DD-PBE0 on HSE06 geometries gives the aluminum-tin pair (Al_Hf–Sn_Hf) in monoclinic HfO2 (charge 0, spin 1/2, about C1 symmetry, nucleus: O with 1 Sn at 2.04 Å and 2 Hf at 2.07 to 2.17 Å, 2.77 Å from the atom with the most spin) (remark: a lower, rearranged state exists) a ¹⁷O isotropic hyperfine coupling constant of -5.69 MHz, an axial component of the ¹⁷O hyperfine tensor, (A∥ − A_iso)/2 of -6.02 MHz, an e²qQ/h for ¹⁷O of -4.06 MHz and a spin density integrated over the atom's Voronoi cell of 0.032 electrons.